Relaxed structures from a DFT study of Ti on Ga's site next to a vacancy of O in Ga2O3 (C2/m)

They can include metastable forms and reference structures, such as a clean host or a free molecule. Learned potentials proposed many of the starting structures, and made any amorphous part.

A periodic cell (Ga67O101Ti, net moment 1 μB), relaxed in HSE06:
169
Lattice="-3.3507 -4.5598 -11.2842 -1.3888 -12.1593 5.641 -10.8679 6.0797 -5.6454" pbc="T T T"
Ga -13.525 1.523 -15.266
O -13.057 -4.563 -13.491
O -13.069 -1.519 -13.49
O -13.067 1.52 -13.496
Ga -10.173 -3.001 -12.944
Ga -10.167 0.09 -12.944
O -9.192 -4.537 -12.662
O -9.198 -1.467 -12.66
Ga -13.408 -6.08 -12.332
Ga -13.39 -3.044 -12.33
Ga -13.39 0.006 -12.333
O -11.516 -6.083 -11.651
O -5.393 -4.561 -11.65
O -11.514 -3.033 -11.646
O -11.51 0.014 -11.649
O -13.581 -7.599 -10.932
O -7.438 -6.081 -10.927
O -13.565 -4.567 -10.922
O -7.445 -3.037 -10.924
O -13.562 -1.521 -10.922
Ga -11.67 1.524 -10.254
Ga -11.689 -10.626 -10.223
Ga -11.695 -7.603 -10.244
Ga -5.55 -6.08 -10.241
Ga -11.685 -4.578 -10.22
Ga -5.559 -3.04 -10.24
Ga -11.676 -1.528 -10.234
O -9.77 -7.614 -9.885
O -3.642 -6.078 -9.915
O -9.768 -4.56 -9.926
O -9.765 -1.525 -9.914
O -9.761 1.515 -9.912
Ga -8.784 -9.145 -9.65
Ga -8.795 -6.08 -9.663
Ga -8.782 -3.044 -9.622
Ga -8.783 -0.006 -9.62
O -12.018 -12.146 -9.077
O -12.012 -9.109 -9.081
O -5.894 -7.598 -9.074
O -12.002 -6.098 -9.076
O -5.903 -4.564 -9.078
O -12.012 -3.057 -9.076
O -5.901 -1.52 -9.08
O -12.01 -0.006 -9.085
O -12 3.04 -9.083
O -8.338 -12.161 -7.854
O -8.325 -9.162 -7.879
O -8.392 -6.087 -7.858
O -8.346 -3.054 -7.843
O -8.334 -0.009 -7.845
Ga -5.443 -10.642 -7.306
Ga -11.497 -8.884 -7.297
Ga -5.387 -7.602 -7.31
Ga -11.493 -6.322 -7.288
Ga -5.432 -4.555 -7.304
Ga -11.558 -3.132 -7.301
Ga -5.433 -1.519 -7.304
Ga -11.559 -0.04 -7.309
Ga -11.559 3.022 -7.306
O -4.455 -12.161 -7.017
O -10.589 -10.524 -7.022
O -4.434 -9.135 -7.015
O -4.434 -6.07 -7.016
O -10.593 -4.677 -7.01
O -4.444 -3.038 -7.017
O -10.588 -1.575 -7.016
O -10.581 1.495 -7.012
O -10.575 4.55 -7.024
Ga -8.677 -13.677 -6.694
Ga -8.686 -10.654 -6.698
Ti -8.611 -7.589 -6.69
Ga -8.697 -4.542 -6.661
Ga -2.519 -3.039 -6.695
Ga -8.677 -1.525 -6.689
Ga -8.67 1.515 -6.688
O -6.786 -13.675 -6.01
O -6.789 -10.628 -6.007
O -12.9 -9.11 -6.008
O -6.721 -7.587 -6
O -12.902 -6.09 -6.007
O -6.786 -4.564 -6.017
O -6.783 -1.526 -6.01
O -6.783 1.518 -6.008
O -8.836 -12.15 -5.285
O -8.834 -9.106 -5.281
O -2.694 -4.558 -5.28
O -8.836 -3.041 -5.276
O -2.709 -1.521 -5.283
O -8.834 -0.003 -5.279
O -8.831 3.041 -5.279
O -8.81 -6.051 -5.249
Ga -6.946 -12.16 -4.599
Ga -6.924 -9.127 -4.581
Ga -13.075 -7.602 -4.617
Ga -6.921 -6.064 -4.577
Ga -6.938 -3.032 -4.6
Ga -6.946 0.008 -4.595
Ga -6.943 3.05 -4.59
O -11.128 -7.595 -4.359
O -5.039 -15.2 -4.273
O -5.036 -12.158 -4.276
O -5.021 -9.121 -4.272
O -5.017 -6.075 -4.267
O -11.158 -4.552 -4.266
O -5.029 -3.04 -4.272
O -11.16 -1.514 -4.27
O -5.035 0.001 -4.273
O -11.159 1.524 -4.269
Ga -4.05 -13.68 -3.985
Ga -4.039 -10.644 -3.981
Ga -10.176 -9.122 -3.978
Ga -4.034 -7.599 -3.981
Ga -10.173 -6.068 -3.976
Ga -4.03 -4.553 -3.985
Ga -10.177 -3.032 -3.974
Ga -4.045 -1.517 -3.988
Ga -10.173 0.004 -3.978
Ga -10.169 3.043 -3.98
O -7.286 -10.64 -3.436
O -7.272 -7.6 -3.44
O -7.268 -4.545 -3.434
O -7.281 -1.515 -3.441
O -7.283 1.53 -3.436
O -3.591 -13.679 -2.214
O -3.594 -10.638 -2.208
O -9.725 -9.12 -2.207
O -3.584 -7.601 -2.206
O -9.722 -6.084 -2.205
O -3.581 -4.555 -2.209
O -9.715 -3.04 -2.205
O -3.59 -1.515 -2.211
O -3.594 1.525 -2.209
Ga -6.823 -10.641 -1.658
Ga -6.826 -7.595 -1.657
Ga -6.821 -4.547 -1.657
Ga -6.827 -1.501 -1.666
O -5.835 -12.159 -1.375
O -5.839 -9.117 -1.375
O -5.835 -6.073 -1.381
O -11.972 -4.564 -1.374
O -5.837 -3.024 -1.36
Ga -3.91 -12.161 -1.053
Ga -3.92 -6.081 -1.055
Ga -3.921 -3.037 -1.057
Ga -3.929 0.005 -1.056
Ga -3.924 -9.123 -1.049
Ga -10.055 -7.6 -1.04
Ga -10.06 -4.56 -1.048
O -2.036 -9.135 -0.363
O -8.171 -7.601 -0.365
O -2.035 -6.087 -0.365
O -8.169 -4.557 -0.37
O -2.036 -3.041 -0.363
O -4.091 -10.643 0.359
O -4.087 -7.604 0.358
O -10.222 -6.076 0.361
O -4.085 -4.561 0.352
Ga -2.197 -10.652 1.031
Ga -2.201 -7.606 1.042
Ga -2.2 -4.562 1.043
O -6.421 -6.096 1.346
O -6.421 -9.125 1.364
Ga -5.431 -10.642 1.654
Ga -5.431 -7.609 1.652
O -2.53 -12.168 2.203
O -2.544 -9.126 2.199
O -2.543 -6.081 2.201
Ga -2.086 -12.168 3.978
Ga -2.091 -9.124 3.974

A periodic cell (Ga67O101Ti, charge +1), relaxed in HSE06:
169
Lattice="-3.3507 -4.5598 -11.2842 -1.3888 -12.1593 5.641 -10.8679 6.0797 -5.6454" pbc="T T T"
Ga -13.527 1.522 -15.27
O -13.052 -4.564 -13.489
O -13.08 -1.518 -13.49
O -13.064 1.522 -13.501
Ga -10.163 -2.992 -12.939
Ga -10.157 0.099 -12.944
O -9.191 -4.532 -12.653
O -9.186 -1.457 -12.658
Ga -13.41 -6.077 -12.331
Ga -13.371 -3.047 -12.328
Ga -13.371 0.012 -12.333
O -5.395 -4.564 -11.653
O -11.499 0.019 -11.65
O -11.519 -6.077 -11.644
O -11.505 -3.029 -11.641
O -13.59 -7.597 -10.929
O -7.437 -6.086 -10.936
O -13.562 -4.565 -10.921
O -7.441 -3.037 -10.927
O -13.556 -1.519 -10.922
Ga -5.547 -6.081 -10.261
Ga -11.665 1.527 -10.254
Ga -11.692 -10.617 -10.219
Ga -11.717 -7.596 -10.239
Ga -11.685 -4.576 -10.214
Ga -5.565 -3.052 -10.236
Ga -11.67 -1.529 -10.229
O -9.787 -7.602 -9.911
O -3.645 -6.082 -9.913
O -9.763 -4.56 -9.906
O -9.758 -1.527 -9.909
O -9.749 1.521 -9.92
Ga -8.802 -9.12 -9.695
Ga -8.803 -6.084 -9.695
Ga -8.772 -3.042 -9.62
Ga -8.786 -0.005 -9.609
O -12.009 -12.135 -9.076
O -12.002 -9.102 -9.072
O -5.899 -7.604 -9.093
O -12.004 -6.093 -9.068
O -5.92 -4.581 -9.076
O -12.007 -3.057 -9.072
O -5.909 -1.534 -9.074
O -11.998 -0.004 -9.084
O -12 3.038 -9.085
O -8.411 -9.03 -7.859
O -8.413 -6.168 -7.858
O -8.334 -12.131 -7.847
O -8.336 -3.066 -7.838
O -8.326 -0.008 -7.839
Ga -5.298 -7.603 -7.374
Ga -5.444 -10.643 -7.309
Ga -11.493 -8.874 -7.286
Ga -11.493 -6.321 -7.284
Ga -5.441 -4.561 -7.305
Ga -11.553 -3.132 -7.298
Ga -5.437 -1.528 -7.298
Ga -11.55 -0.039 -7.307
Ga -11.552 3.023 -7.312
O -4.461 -12.158 -7.015
O -10.573 -10.511 -7.017
O -4.421 -9.145 -7.009
O -4.423 -6.061 -7.008
O -10.578 -4.682 -7.012
O -4.453 -3.05 -7.011
O -10.58 -1.577 -7.011
O -10.572 1.497 -7.012
O -10.57 4.552 -7.027
Ga -8.67 -13.676 -6.7
Ga -8.702 -10.666 -6.655
Ti -8.466 -7.598 -6.694
Ga -2.519 -3.04 -6.7
Ga -8.673 -1.521 -6.687
Ga -8.664 1.519 -6.686
Ga -8.706 -4.53 -6.65
O -6.724 -7.599 -6.1
O -6.79 -13.667 -6.01
O -6.81 -10.59 -6.019
O -12.899 -9.109 -6.009
O -12.905 -6.088 -6.01
O -6.81 -4.608 -6.017
O -6.788 -1.536 -6.003
O -6.783 1.52 -5.999
O -8.833 -12.14 -5.273
O -8.823 -9.057 -5.287
O -8.826 -6.136 -5.288
O -2.689 -4.559 -5.283
O -8.838 -3.054 -5.268
O -2.714 -1.524 -5.287
O -8.831 -0.002 -5.275
O -8.823 3.047 -5.282
Ga -6.95 -12.185 -4.587
Ga -13.088 -7.603 -4.617
Ga -6.946 -3.009 -4.587
Ga -6.95 0.02 -4.584
Ga -6.936 3.059 -4.587
Ga -6.917 -9.17 -4.538
Ga -6.915 -6.024 -4.54
O -11.141 -7.598 -4.36
O -5.049 -15.204 -4.275
O -5.046 -12.154 -4.283
O -5.024 -9.121 -4.29
O -5.021 -6.075 -4.284
O -11.15 -4.557 -4.279
O -5.041 -3.045 -4.274
O -11.165 -1.51 -4.266
O -5.04 0.006 -4.273
O -11.159 1.526 -4.266
Ga -4.064 -13.681 -3.987
Ga -4.037 -10.647 -3.985
Ga -10.182 -9.113 -3.974
Ga -4.031 -7.6 -3.989
Ga -10.188 -6.08 -3.976
Ga -4.026 -4.552 -3.994
Ga -10.186 -3.03 -3.967
Ga -4.054 -1.517 -3.997
Ga -10.17 0.005 -3.975
Ga -10.16 3.043 -3.988
O -7.244 -7.595 -3.472
O -7.297 -10.66 -3.424
O -7.296 -4.533 -3.427
O -7.287 -1.503 -3.433
O -7.28 1.544 -3.429
O -3.601 -13.68 -2.218
O -3.601 -10.638 -2.213
O -9.708 -9.115 -2.211
O -3.592 -7.602 -2.213
O -9.71 -6.084 -2.215
O -3.587 -4.56 -2.217
O -9.719 -3.038 -2.201
O -3.592 -1.512 -2.221
O -3.59 1.532 -2.214
Ga -6.827 -7.593 -1.663
Ga -6.831 -1.494 -1.659
Ga -6.823 -10.649 -1.642
Ga -6.83 -4.539 -1.648
O -5.839 -12.168 -1.374
O -5.844 -9.117 -1.393
O -5.842 -6.067 -1.39
O -11.973 -4.564 -1.379
O -5.839 -3.02 -1.367
Ga -3.912 -12.162 -1.058
Ga -3.925 -9.125 -1.053
Ga -3.922 -6.084 -1.065
Ga -3.919 -3.035 -1.077
Ga -3.927 0.009 -1.068
Ga -10.051 -7.596 -1.04
Ga -10.063 -4.56 -1.049
O -2.034 -9.136 -0.366
O -8.166 -7.593 -0.368
O -2.035 -6.085 -0.368
O -8.175 -4.555 -0.364
O -2.036 -3.043 -0.375
O -4.087 -4.557 0.346
O -4.094 -10.64 0.352
O -4.088 -7.599 0.352
O -10.223 -6.073 0.358
Ga -2.2 -10.651 1.026
Ga -2.205 -7.603 1.042
Ga -2.193 -4.567 1.02
O -6.413 -9.114 1.364
O -6.414 -6.082 1.367
Ga -5.43 -10.639 1.649
Ga -5.422 -7.601 1.654
O -2.531 -12.166 2.199
O -2.543 -9.124 2.197
O -2.565 -6.068 2.203
Ga -2.086 -12.168 3.974
Ga -2.092 -9.124 3.973

A periodic cell (Ga67O101Ti, charge +2, net moment 1 μB), relaxed in HSE06:
169
Lattice="-3.3507 -4.5598 -11.2842 -1.3888 -12.1593 5.641 -10.8679 6.0797 -5.6454" pbc="T T T"
Ga -13.455 1.493 -15.263
O -13.097 -4.572 -13.476
O -13.098 -1.499 -13.505
O -13.042 1.524 -13.494
Ga -10.164 0.012 -12.956
Ga -10.136 -3.031 -12.931
O -9.141 -1.502 -12.651
O -9.153 -4.571 -12.638
Ga -13.422 -6.113 -12.356
Ga -13.419 -3.018 -12.363
Ga -13.426 0.022 -12.354
O -11.512 -6.149 -11.686
O -5.464 -4.467 -11.651
O -11.519 -2.978 -11.683
O -11.522 0.023 -11.681
O -7.418 -6.045 -10.967
O -13.548 -7.592 -10.942
O -13.604 -4.534 -10.902
O -13.567 -1.536 -10.913
Ga -11.666 -10.646 -10.251
Ti -11.707 -4.618 -10.309
Ga -11.689 -1.427 -10.327
Ga -11.663 1.543 -10.251
Ga -11.643 -7.634 -10.25
Ga -5.56 -6.079 -10.239
Ga -5.345 -3.038 -10.19
O -9.738 -4.57 -10
O -9.75 -1.48 -10.02
O -9.728 -7.565 -9.924
O -3.653 -6.054 -9.926
O -9.745 1.505 -9.923
Ga -8.762 -9.093 -9.633
Ga -8.72 -6.048 -9.627
Ga -8.739 -0.009 -9.623
O -12.011 -12.16 -9.083
O -12.014 -9.133 -9.089
O -5.911 -7.584 -9.089
O -12.026 -6.146 -9.072
O -5.908 -4.511 -9.119
Ga -9.634 -3.012 -9.083
O -5.914 -1.565 -9.115
O -12.017 0.02 -9.099
O -12.01 3.043 -9.09
O -11.669 -2.977 -9.02
O -8.27 -12.066 -7.921
O -8.306 -9.084 -7.858
O -8.32 -6.042 -7.845
O -8.407 -3.027 -7.782
O -8.323 -0.011 -7.838
Ga -5.448 -13.696 -7.287
Ga -5.442 -10.633 -7.298
Ga -11.556 -9.115 -7.314
Ga -5.455 -7.59 -7.309
Ga -11.581 -6.091 -7.299
Ga -5.458 -4.545 -7.317
Ga -5.452 -1.524 -7.319
Ga -11.57 0.01 -7.321
Ga -11.559 3.041 -7.317
Ga -11.625 -3.021 -7.146
O -4.446 -3.035 -7.059
O -4.48 -12.172 -6.993
O -10.557 -10.634 -7.03
O -4.464 -9.107 -7.013
O -10.571 -7.594 -7.009
O -4.468 -6.063 -7.038
O -10.59 -4.545 -7.043
O -10.572 -1.515 -7.012
O -10.577 1.521 -7.015
O -10.594 4.57 -6.998
Ga -8.637 -13.523 -6.849
Ga -8.658 -10.576 -6.7
Ga -8.665 -7.574 -6.701
Ga -2.528 -3.038 -6.7
Ga -8.67 1.525 -6.692
Ga -8.665 -4.567 -6.62
Ga -8.654 -1.492 -6.61
O -6.86 -13.774 -6.003
O -6.784 -10.651 -6.001
O -12.894 -9.119 -6.012
O -6.789 -7.587 -6.005
O -12.912 -6.068 -5.989
O -6.781 -4.546 -6.006
O -6.77 -1.522 -5.998
O -6.785 1.512 -5.989
O -8.813 -12.185 -5.32
O -8.832 -9.116 -5.285
O -8.838 -6.066 -5.276
O -2.697 -4.561 -5.299
O -2.695 -1.528 -5.307
O -8.833 -0.002 -5.255
O -8.835 3.04 -5.278
O -8.835 -3.039 -5.235
Ga -6.962 -12.158 -4.59
Ga -6.965 -9.117 -4.592
Ga -13.068 -7.599 -4.601
Ga -6.939 -6.087 -4.589
Ga -6.94 -3.051 -4.577
Ga -6.937 0.005 -4.577
Ga -6.949 3.038 -4.593
O -4.915 -15.195 -4.267
O -5.049 -12.191 -4.271
O -5.062 -9.124 -4.266
O -11.165 -7.598 -4.265
O -5.029 -6.095 -4.282
O -11.185 -4.564 -4.278
O -5.029 -3.07 -4.299
O -11.183 -1.532 -4.269
O -11.169 1.519 -4.271
O -5.019 -0.012 -4.24
Ga -3.963 -13.65 -3.967
Ga -4.102 -10.648 -3.971
Ga -10.177 -9.12 -3.984
Ga -4.058 -7.614 -3.983
Ga -10.182 -6.079 -3.978
Ga -4.032 -4.583 -3.999
Ga -10.193 -3.05 -3.968
Ga -4.047 -1.555 -4.049
Ga -10.195 -0.007 -3.975
Ga -10.193 3.046 -4
O -7.307 -10.654 -3.436
O -7.301 -7.603 -3.439
O -7.273 -4.572 -3.433
O -7.261 -1.52 -3.433
O -7.254 1.521 -3.418
O -3.536 -1.612 -2.281
O -3.556 -13.667 -2.196
O -3.574 -10.637 -2.209
O -9.719 -9.119 -2.207
O -3.547 -7.646 -2.221
O -9.721 -6.083 -2.208
O -3.561 -4.601 -2.228
O -9.734 -3.059 -2.208
O -3.669 1.519 -2.125
Ga -6.848 -10.65 -1.658
Ga -6.836 -7.606 -1.671
Ga -6.802 -4.579 -1.663
Ga -6.803 -1.542 -1.667
O -5.847 -12.168 -1.39
O -5.856 -9.133 -1.373
O -5.817 -6.105 -1.388
O -11.975 -4.564 -1.351
O -5.806 -3.057 -1.388
Ga -3.898 -0.155 -1.208
Ga -10.052 -7.603 -1.053
Ga -3.904 -6.112 -1.071
Ga -3.905 -3.109 -1.066
Ga -3.929 -12.161 -1.044
Ga -3.966 -9.132 -1.041
Ga -10.043 -4.573 -1.048
O -8.159 -7.612 -0.361
O -2.034 -6.094 -0.367
O -8.149 -4.571 -0.372
O -2.035 -3.028 -0.371
O -2.096 -9.129 -0.298
O -4.093 -7.599 0.339
O -10.194 -6.091 0.347
O -4.074 -4.563 0.348
O -4.116 -10.65 0.378
Ga -2.203 -4.56 1.042
Ga -2.235 -10.655 1.082
Ga -2.232 -7.593 1.085
O -6.414 -6.044 1.35
O -6.413 -9.11 1.402
Ga -5.447 -7.565 1.599
Ga -5.448 -10.639 1.677
O -2.588 -12.167 2.227
O -2.595 -9.128 2.238
O -2.546 -6.069 2.21
Ga -2.09 -12.155 3.989

A periodic cell (Ga67O101Ti, charge +3), relaxed in HSE06:
169
Lattice="-3.3507 -4.5598 -11.2842 -1.3888 -12.1593 5.641 -10.8679 6.0797 -5.6454" pbc="T T T"
Ga -13.452 1.498 -15.261
O -13.119 -4.568 -13.489
O -13.092 -1.515 -13.494
O -13.03 1.521 -13.492
Ga -10.164 0.023 -12.957
Ga -10.133 -3.036 -12.911
O -9.149 -4.568 -12.6
O -9.162 -1.499 -12.601
Ga -13.44 -6.096 -12.355
Ga -13.452 -3.035 -12.361
Ga -13.43 0.018 -12.361
O -11.515 -6.064 -11.684
O -11.516 -0.011 -11.675
O -5.457 -4.467 -11.646
O -11.525 -3.043 -11.648
O -7.423 -6.026 -10.955
O -13.54 -7.57 -10.944
O -13.603 -4.541 -10.915
O -13.593 -1.547 -10.924
Ga -11.744 -4.616 -10.356
Ga -11.741 -1.458 -10.354
Ga -11.647 -7.599 -10.259
Ga -11.66 1.526 -10.252
Ga -11.676 -10.624 -10.248
Ga -5.558 -6.071 -10.233
Ga -5.342 -3.033 -10.184
O -9.735 -7.535 -9.932
O -3.65 -6.051 -9.916
O -9.748 -4.496 -9.935
O -9.748 -1.571 -9.929
O -9.745 1.473 -9.916
Ga -8.771 -9.074 -9.642
Ga -8.726 -6.024 -9.627
Ga -8.736 -0.036 -9.612
O -12.012 -12.147 -9.081
O -12.013 -9.093 -9.093
O -5.923 -7.575 -9.087
O -12.007 -6.053 -9.115
O -5.903 -4.504 -9.111
O -11.819 -3.036 -9.061
O -5.908 -1.563 -9.102
O -12.007 -0.022 -9.114
O -11.999 3.023 -9.088
Ti -9.766 -3.035 -8.875
O -8.294 -12.062 -7.912
O -8.32 -9.071 -7.864
O -8.337 -6.017 -7.84
O -8.345 -3.029 -7.813
O -8.342 -0.035 -7.822
Ga -5.453 -13.701 -7.273
Ga -5.464 -10.634 -7.294
Ga -11.555 -9.086 -7.318
Ga -5.466 -7.585 -7.307
Ga -11.564 -6.039 -7.337
Ga -5.437 -4.541 -7.316
Ga -5.43 -1.521 -7.312
Ga -11.563 -0.027 -7.339
Ga -11.559 3.02 -7.31
O -10.562 -4.43 -7.196
Ga -11.806 -3.03 -7.177
O -10.56 -1.635 -7.193
O -4.493 -12.169 -7.001
O -10.569 -10.615 -7.028
O -4.488 -9.109 -7.011
O -10.577 -7.55 -7.029
O -4.466 -6.065 -7.037
O -4.426 -3.032 -7.05
O -10.582 1.485 -7.016
O -10.593 4.553 -6.993
Ga -8.647 -13.523 -6.836
Ga -8.671 -10.566 -6.704
Ga -8.67 -7.57 -6.703
Ga -2.51 -3.035 -6.703
Ga -8.676 1.524 -6.684
Ga -8.629 -4.581 -6.572
Ga -8.625 -1.48 -6.563
O -6.864 -13.771 -5.993
O -6.805 -10.654 -5.997
O -12.885 -9.12 -6.009
O -6.801 -7.577 -6.003
O -12.883 -6.034 -6.013
O -6.762 -4.541 -6
O -6.754 -1.525 -5.989
O -6.795 1.499 -5.978
O -8.828 -12.207 -5.305
O -8.844 -9.112 -5.29
O -8.849 -6.053 -5.276
O -2.684 -4.573 -5.298
O -8.833 -3.034 -5.265
O -2.672 -1.519 -5.305
O -8.848 -0.017 -5.252
O -8.838 3.032 -5.27
Ga -6.963 -12.16 -4.582
Ga -6.975 -9.122 -4.587
Ga -13.056 -7.612 -4.6
Ga -6.929 -6.093 -4.578
Ga -6.909 -3.046 -4.567
Ga -6.929 0.013 -4.559
Ga -6.958 3.044 -4.583
O -4.91 -15.187 -4.265
O -5.047 -12.182 -4.266
O -5.072 -9.132 -4.26
O -11.159 -7.611 -4.271
O -5.025 -6.097 -4.274
O -11.173 -4.562 -4.333
O -5.007 -3.067 -4.293
O -11.181 -1.534 -4.338
O -11.179 1.528 -4.276
O -5.017 -0.015 -4.224
Ga -3.961 -13.642 -3.968
Ga -4.087 -10.645 -3.966
Ga -10.181 -9.141 -3.98
Ga -4.07 -7.625 -3.973
Ga -10.194 -6.084 -3.974
Ga -4.019 -4.588 -3.999
Ga -10.198 -3.046 -3.981
Ga -4.027 -1.549 -4.045
Ga -10.22 -0.003 -3.978
Ga -10.194 3.048 -3.989
O -7.329 -10.659 -3.431
O -7.312 -7.603 -3.44
O -7.274 -4.566 -3.439
O -7.26 -1.52 -3.43
O -7.251 1.523 -3.399
O -3.53 -1.607 -2.273
O -3.537 -13.658 -2.198
O -3.567 -10.619 -2.198
O -9.727 -9.129 -2.202
O -3.545 -7.662 -2.211
O -9.728 -6.079 -2.209
O -3.553 -4.608 -2.226
O -9.743 -3.043 -2.219
O -3.679 1.526 -2.115
Ga -6.862 -10.658 -1.655
Ga -6.854 -7.599 -1.669
Ga -6.801 -4.575 -1.666
Ga -6.795 -1.531 -1.664
O -5.838 -12.16 -1.383
O -5.885 -9.132 -1.366
O -5.821 -6.104 -1.394
O -11.971 -4.567 -1.357
O -5.806 -3.051 -1.386
Ga -3.89 -0.149 -1.198
Ga -10.055 -7.603 -1.051
Ga -3.906 -6.116 -1.07
Ga -10.041 -4.562 -1.054
Ga -3.902 -3.109 -1.073
Ga -3.916 -12.153 -1.044
Ga -4.017 -9.133 -1.016
O -8.171 -7.606 -0.358
O -2.02 -6.125 -0.382
O -8.152 -4.541 -0.379
O -2.039 -3.029 -0.367
O -2.151 -9.13 -0.259
O -4.113 -7.59 0.349
O -10.192 -6.079 0.347
O -4.074 -4.564 0.345
O -4.126 -10.657 0.391
Ga -2.208 -4.549 1.044
Ga -2.243 -10.663 1.1
Ga -2.251 -7.589 1.102
O -6.426 -6.024 1.348
O -6.425 -9.104 1.414
Ga -5.47 -7.551 1.607
Ga -5.459 -10.634 1.688
O -2.566 -12.179 2.228
O -2.591 -9.131 2.249
O -2.549 -6.063 2.208
Ga -2.082 -12.166 3.998

A periodic cell (Ga67O101Ti, charge +2, net moment 1 μB), relaxed in HSE06:
169
Lattice="-3.3507 -4.5598 -11.2842 -1.3888 -12.1593 5.641 -10.8679 6.0797 -5.6454" pbc="T T T"
Ga -13.507 1.525 -15.275
O -13.101 -4.566 -13.488
O -13.082 -1.513 -13.49
O -13.052 1.534 -13.504
Ga -10.162 0.019 -12.962
Ga -10.143 -3.036 -12.917
O -9.167 -4.565 -12.618
O -9.177 -1.503 -12.619
Ga -13.433 -6.098 -12.354
Ga -13.443 -3.034 -12.356
Ga -13.425 0.026 -12.368
O -11.522 -6.075 -11.681
O -11.522 0 -11.677
O -5.407 -4.538 -11.649
O -11.529 -3.042 -11.645
O -13.56 -7.582 -10.937
O -7.425 -6.065 -10.941
O -13.595 -4.538 -10.915
O -13.59 -1.544 -10.917
Ga -11.741 -4.621 -10.354
Ga -11.739 -1.453 -10.353
Ga -11.661 -7.605 -10.252
Ga -11.664 1.53 -10.25
Ga -11.687 -10.628 -10.243
Ga -5.55 -6.075 -10.237
Ga -5.499 -3.033 -10.215
O -9.745 -7.549 -9.921
O -3.644 -6.066 -9.911
O -9.759 -4.523 -9.939
O -9.762 -1.551 -9.936
O -9.751 1.478 -9.91
Ga -8.778 -9.089 -9.639
Ga -8.722 -6.042 -9.621
Ga -8.73 -0.029 -9.611
O -12.021 -12.15 -9.085
O -12.017 -9.098 -9.088
O -5.913 -7.586 -9.083
O -12.013 -6.058 -9.113
O -5.912 -4.542 -9.089
O -11.796 -3.037 -9.066
O -5.919 -1.525 -9.083
O -12.015 -0.016 -9.11
O -12.006 3.027 -9.086
Ti -9.731 -3.038 -8.913
O -8.32 -12.11 -7.881
O -8.325 -9.091 -7.861
O -8.342 -6.032 -7.832
O -8.342 -3.034 -7.811
O -8.345 -0.033 -7.821
Ga -5.439 -13.691 -7.283
Ga -5.456 -10.632 -7.295
Ga -11.557 -9.09 -7.315
Ga -5.457 -7.586 -7.307
Ga -11.557 -6.043 -7.34
Ga -5.432 -4.545 -7.313
Ga -5.425 -1.512 -7.31
Ga -11.559 -0.028 -7.338
Ga -11.559 3.019 -7.308
O -10.549 -4.441 -7.197
Ga -11.777 -3.033 -7.184
O -10.549 -1.628 -7.193
O -4.469 -12.157 -7.017
O -10.577 -10.616 -7.023
O -4.476 -9.109 -7.011
O -10.577 -7.557 -7.028
O -4.459 -6.07 -7.02
O -4.436 -3.03 -7.027
O -10.579 1.485 -7.018
O -10.576 4.542 -7.009
Ga -8.647 -13.601 -6.766
Ga -8.672 -10.6 -6.7
Ga -8.668 -7.587 -6.7
Ga -2.522 -3.029 -6.702
Ga -8.671 1.524 -6.688
Ga -8.626 -4.587 -6.572
Ga -8.623 -1.483 -6.567
O -6.811 -13.698 -6
O -6.795 -10.636 -6.001
O -12.891 -9.116 -6.011
O -6.794 -7.577 -6.004
O -12.881 -6.038 -6.025
O -6.76 -4.543 -5.993
O -6.755 -1.527 -5.989
O -6.793 1.5 -5.989
O -8.828 -12.17 -5.296
O -8.841 -9.108 -5.291
O -8.844 -6.057 -5.272
O -2.686 -4.566 -5.295
O -8.83 -3.037 -5.266
O -2.675 -1.512 -5.296
O -8.844 -0.017 -5.256
O -8.834 3.029 -5.276
Ga -6.954 -12.156 -4.591
Ga -6.967 -9.12 -4.593
Ga -13.057 -7.611 -4.604
Ga -6.927 -6.089 -4.577
Ga -6.903 -3.043 -4.568
Ga -6.928 0.012 -4.563
Ga -6.956 3.042 -4.586
O -5.006 -15.186 -4.272
O -5.042 -12.164 -4.268
O -5.061 -9.123 -4.261
O -11.156 -7.613 -4.277
O -5.023 -6.085 -4.267
O -11.163 -4.562 -4.346
O -5.003 -3.052 -4.276
O -11.168 -1.531 -4.342
O -5.023 -0.01 -4.251
O -11.169 1.526 -4.273
Ga -4.018 -13.665 -3.981
Ga -4.077 -10.638 -3.968
Ga -10.176 -9.14 -3.983
Ga -4.067 -7.613 -3.969
Ga -10.193 -6.086 -3.974
Ga -4.017 -4.574 -3.989
Ga -10.192 -3.046 -3.979
Ga -4.021 -1.53 -4.012
Ga -10.208 -0.003 -3.974
Ga -10.18 3.047 -3.986
O -7.318 -10.646 -3.436
O -7.304 -7.599 -3.44
O -7.274 -4.563 -3.436
O -7.269 -1.522 -3.433
O -7.265 1.522 -3.408
O -3.561 -13.662 -2.21
O -3.556 -10.609 -2.204
O -9.717 -9.131 -2.207
O -3.549 -7.645 -2.205
O -9.723 -6.08 -2.211
O -3.56 -4.589 -2.215
O -9.734 -3.046 -2.218
O -3.557 -1.56 -2.236
O -3.617 1.526 -2.176
Ga -6.857 -10.652 -1.662
Ga -6.852 -7.596 -1.666
Ga -6.809 -4.571 -1.662
Ga -6.797 -1.528 -1.667
O -5.83 -12.15 -1.382
O -5.877 -9.126 -1.374
O -5.826 -6.098 -1.389
O -11.963 -4.568 -1.379
O -5.818 -3.05 -1.379
Ga -3.912 -12.15 -1.054
Ga -10.054 -7.604 -1.052
Ga -3.911 -6.101 -1.058
Ga -3.909 -3.076 -1.062
Ga -3.894 -0.07 -1.123
Ga -4.008 -9.125 -1.018
Ga -10.049 -4.565 -1.048
O -8.178 -7.599 -0.362
O -2.016 -6.124 -0.38
O -8.159 -4.547 -0.373
O -2.033 -3.046 -0.365
O -2.135 -9.123 -0.275
O -4.113 -10.65 0.371
O -4.113 -7.591 0.36
O -10.212 -6.072 0.353
O -4.077 -4.57 0.35
Ga -2.204 -4.548 1.044
Ga -2.236 -10.659 1.092
Ga -2.242 -7.586 1.095
O -6.431 -9.109 1.383
O -6.43 -6.042 1.356
Ga -5.466 -7.569 1.636
Ga -5.453 -10.634 1.666
O -2.541 -12.179 2.213
O -2.559 -9.125 2.233
O -2.543 -6.065 2.207
Ga -2.073 -12.174 3.989
